r2SCAN gives a Zn atom (bonded to 4 O; 2.51 Å from the defect) at interstitial H (charge +1; as a hydroxyl; nearest metals Ga at 2.5 Å, Zn at 2.5 Å, Zn at 2.5 Å, Zn at 2.6 Å and Ga at 3.0 Å) in amorphous InGaZnO4 (remark: such values missed their lab check; a learned potential made the glass) a ⁶⁷Zn quadrupolar coupling constant C_Q of 22.6 MHz and an asymmetry parameter of the nuclear quadrupole interaction of 0.28.

r2SCAN+rVV10 gives MoCl5 adsorbed on bare WC(0001), ending in W (in-plane cell area 0.88 nm²) (remark: not checked against measurements; a lower, reacted state exists; the adsorbed molecule has a nearly broken bond) a molecular adsorption energy, E(surface + molecule) − E(surface) − E(molecule) of -6.48 eV.

PBEsol predicts that Ag$_3$BO$_3$ (silver(I) orthoborate) (No. 155) (r2SCAN lattice parameters and atomic positions) (remark: the lattice has imaginary phonons at 295 K in one or more functionals) has a mean Fermi velocity v$_F$ of 3.25 ×10⁵ m/s.

r2SCAN on PBEsol geometries gives amorphous-phase Ru$_{80}$Si$_{20}$ (generated by melt quenching) (remark: a learned potential made the glass) a DOS at the Fermi level of 0.84 states/(eV atom).

RPBE//rev-vdW-DF2 predicts that CH$_3$C(O)CHCCH$_2$ adsorbed on the Al/Sc-terminated Al$_3$Sc(111) surface (remark: the same calculation in rev-vdW-DF2 missed its lab check on binding energies) has a harmonic free energy of adsorption at 10 Pa and 200 °C of -0.28 eV, a harmonic free energy of adsorption at 10 Pa and 300 °C of 0.03 eV and a harmonic free energy of adsorption at 10 Pa and 400 °C of 0.34 eV.

HSE06 on r2SCAN+rVV10 geometries predicts that Hf$_{0.5}$Zr$_{0.5}$O$_2$ in the monoclinic P21/c phase (in-plane cell vectors of the polar phase's (001) plane scaled by +3% biaxial strain, own orientation of lowest energy, one special quasi-random Hf$_{16}$Zr$_{16}$O$_{64}$ cell) (remark: not checked against measurements) has a calculated band gap E$_g$ of 5.39 eV.

detailed balance with unit sticking on optB88-vdW//rev-vdW-DF2 gives Si$_2$H$_6$/ScSi(010) (Sc/Si-terminated, axis convention c < a < b) (remark: the same calculation in rev-vdW-DF2 missed its lab check on binding energies) a base-10 logarithm of the desorption rate constant in s⁻¹ at 200 °C of -2.7, a base-10 logarithm of the desorption rate constant in s⁻¹ at 300 °C of 0.8 and a base-10 logarithm of the desorption rate constant in s⁻¹ at 400 °C of 3.2.

transition-state theory on ωB97M-V//r2SCAN+rVV10 predicts that BCl3 adsorbed on Si(100)-(2×1), with one H on each dimer atom (1.18 nm² cell, gas at 10 Pa) (remark: not checked against measurements) has a log₁₀ of the equilibrium fractional surface coverage of the undissociated molecule at 250 °C, reactions excluded of -8.9.